| Compound | Case | Functional | Remark | E$_{seg}$ vs. substitutional solute in bulk Ru (E$_{seg}$ < 0: segregation favored) [eV] |
|---|---|---|---|---|
| W segregated to the (21-31) twin boundary of hcp Ru | Ru substitutional site, 2.2 Å off the boundary plane, 1 solute/0.93 nm² | r²SCAN | this method missed its lab check | -0.17 |